Crystal	Symmetry	Case	Method	Remark	Result	experiment
SnZnMn	P4/nmm, #129	-	r²SCAN	not the ground state	lowest ω_opt(Γ) (< 0 if imaginary) 80.03 cm⁻¹	-
hcp Cd	-	at 1.5 GPa	PET-OMat-S (machine-learned potential)	doubtful: it relaxed to a cell whose proportions differ from the given one's by over 8%	lowest ω_opt(Γ) (< 0 if imaginary) 38.67 cm⁻¹	-
Ru2W2GeSi7	P4mm, #99	-	PBEsol	-	lowest ω_opt(Γ) (< 0 if imaginary) 73.29 cm⁻¹	-
Ba2GeO4	Ama2, #40	-	rigid-ion Morse (force field)	-	lowest ω_opt(Γ) (< 0 if imaginary) 19.48 cm⁻¹	-
Ge4SF6	R3, #146	at 3 GPa	SevenNet-l3i5+D3(BJ) (machine-learned potential)	doubtful: it relaxed to a cell whose proportions differ from the given one's by over 8%	lowest ω_opt(Γ) (< 0 if imaginary) 68.21 cm⁻¹	-
zinc-blende MgTe	-	biaxially strained by +0.8% in the (001) plane	PBEsol	-	lowest ω_opt(Γ) (< 0 if imaginary) 234.9 cm⁻¹; relative permittivity ε_r (electronic contribution, averaged over directions) 5.585; mean κ_lat (T = 300 K) 11.38 W/(m K); κ_ph(300 K) perpendicular to the c axis 11.19 W/(m K); lattice thermal conductivity κ_L along c at 300 K 11.76 W/(m K); isotropic average of the lattice thermal conductivity tensor at 300 K in the absence of isotopic disorder 11.74 W/(m K)	-
Cd2Mg2SSe3	P3m1, #156	-	r²SCAN	-	lowest ω_opt(Γ) (< 0 if imaginary) 31.51 cm⁻¹	-
CuAu3	I4/mmm, #139	-	EAM (force field)	-	lowest ω_opt(Γ) (< 0 if imaginary) 90.49 cm⁻¹	-
Ta2MgS6	Imm2, #44	-	MACE-MPA-0 (machine-learned potential)	-	lowest ω_opt(Γ) (< 0 if imaginary) -46.94 cm⁻¹	-
Ga7P2Bi4Sb	R3m, #160	-	MACE-MPA-0 (machine-learned potential)	-	lowest ω_opt(Γ) (< 0 if imaginary) 19.76 cm⁻¹	-
CaBa2B2Se4O2	P-1, #2	-	SevenNet-0+D3(BJ) (machine-learned potential)	-	lowest ω_opt(Γ) (< 0 if imaginary) 39.77 cm⁻¹	-
NiCoZn2	C2/m, #12	-	SevenNet-l3i5 (machine-learned potential)	-	lowest ω_opt(Γ) (< 0 if imaginary) 120.1 cm⁻¹	-
GaVTa	Imma, #74	+1% biaxial strain in (100), no Poisson relaxation	r²SCAN	-	lowest ω_opt(Γ) (< 0 if imaginary) 104.3 cm⁻¹	-
SnIn2S	R-3m, #166	-	HSE03	-	lowest ω_opt(Γ) (< 0 if imaginary) 67.59 cm⁻¹	-
OsNaCsO4	I-4, #82	-	HISS+SOC	-	lowest ω_opt(Γ) (< 0 if imaginary) 69.69 cm⁻¹	-
moissanite-6H (SiC)	-	biaxially strained by +0.5% in the (10-10) plane	r²SCAN	-	lowest ω_opt(Γ) (< 0 if imaginary) 146.3 cm⁻¹; relative permittivity ε_r (electronic contribution, averaged over directions) 6.631; mean long-wavelength refractive index 2.575	unstrained SiC (6H, P63mc): electronic permittivity 6.7 (300 K), refractive index 2.7